{"formula": "extra Ag atom in organosilicate glass (SiCOH) with CH2 as a quarter of its bridges", "case": "+1 charge state, average over supercells", "xc": "RPA on r2SCAN's orbitals", "remark": "not checked against measurements; the glass is a bond-switching model; from 1 of 3 cells", "r2SCAN-referenced change in the barrier to diffuse 10 Å away from the lowest site [eV]": 0.03}